Task: estimate the RPBE on r²SCAN geometries result for one impact of a neutral 25 eV Kr atom on bare Si(100) p(2x2) slab with tilted dimers (normal incidence, aimed 0.1 Å from the topmost Si atom, impact parameters 0.10 Å to top-layer Si and 1.82 Å to Si lying 1.4 Å below the top, slab temperature 0 K) (remark: not checked against measurements; not converged with the k-mesh; one trajectory, not a mean).
Answer: net energy change of the relaxed slab plus any departed species at rest, relative to the pristine slab and the free projectile 3.79 eV

Q: What does RPBE on r²SCAN geometries give for one impact of a neutral 75 eV Ar atom on bare W(110) (incident along the normal, on a line that passes 0.87 Å from W at the top and 0.84 Å from W 2.1 Å below the top, slab at 0 K) (remark: not checked against measurements; a longer run might end differently; one trajectory, not a mean)?
A: The net energy change of the relaxed slab plus any departed species at rest, relative to the pristine slab and the free projectile is 3.08 eV.

Q: What does r²SCAN+rVV10 on r²SCAN geometries give for one impact of a neutral 50 eV Ar atom on β-Si₃N₄(0001) with 6.0 Si–H bonds and 6.0 NH groups per nm² (normal incidence, b(H) = 0.10 Å and b(N) = 0.53 Å, with H 0.6 Å above and N 0.2 Å below the top, Ts = 0 K) (remark: not checked against measurements; a longer run might end differently; one trajectory, not a mean)?
A: The net energy change of the relaxed slab plus any departed species at rest, relative to the pristine slab and the free projectile is 9.80 eV.

Task: estimate the RPBE on r²SCAN geometries result for one impact of a neutral 50 eV Ar atom on Si₀.₅Ge₀.₅(100)-p(2×2) (clean, buckled dimers) (incident at 55° from the normal, on a line that passes 1.65 Å from Ge at the top and 1.99 Å from Ge 1.5 Å below the top, slab at 0 K) (remark: not checked against measurements; not converged with the k-mesh; one trajectory, not a mean).
Answer: net energy change of the relaxed slab plus any departed species at rest, relative to the pristine slab and the free projectile 2.59 eV

Task: estimate the RPBE on r²SCAN geometries result for one impact of a neutral 75 eV Ar atom on fluorinated (-111)-oriented surface of monoclinic-phase HfO₂ with fluorine at 18.3 atoms per square nanometre (incident along the normal, aimed at a point 0.1 Å from the middle of the widest gap between the top atoms, on a line that passes 1.73 Å from F 1.0 Å above the top and 1.85 Å from F 0.3 Å above the top, slab at 0 K) (remark: not checked against measurements; an atom too slow to escape was removed all the same; one trajectory, not a mean).
Answer: net energy change of the relaxed slab plus any departed species at rest, relative to the pristine slab and the free projectile 8.09 eV

Q: What does r2SCAN give for one impact of a neutral 50 eV Ar atom on α-cristobalite SiO2(101) with 4.9 single silanols per nm², after adding 4.9 HCl per nm² (incident along the normal, aimed at a point 0.1 Å from the highest Si atom, on a line that passes 1.42 Å from Cl 2.3 Å above the top and 0.07 Å from H 0.8 Å above the top, slab at 0 K) (remark: not checked against measurements; a longer run might end differently; one trajectory, not a mean)?
A: The ΔE_lasting = E(relaxed slab with Ar) + E(whatever left it, at rest) − E(untouched slab) − E(free Ar) is 4.89 eV.

Task: estimate the r²SCAN+rVV10 on r²SCAN geometries result for one impact of a neutral 50 eV Ar atom on GaN(0001) with 0.75 ML Cl (three per four top-layer Ga atoms) (incident along the normal, on a line that passes 1.65 Å from Cl 1.8 Å above the top and 1.91 Å from Cl 1.8 Å above the top, slab at 0 K) (remark: not checked against measurements; a longer run might end differently; one trajectory, not a mean).
Answer: net energy change of the relaxed slab plus any departed species at rest, relative to the pristine slab and the free projectile 10.01 eV